Computed values

Task: estimate the r²SCAN result for CuIn₂GaO₅ (P6̄m2).
Answer: D_calc 6.55 g/cm3 and cohesive energy 4.54 eV per atom

Task: estimate the r²SCAN result for CuScS2 (P63/mmc).
Answer: D_calc 3.30 g/cm3, energy above the convex hull of competing phases 96 meV atom⁻¹ and cohesive energy 4.84 eV per atom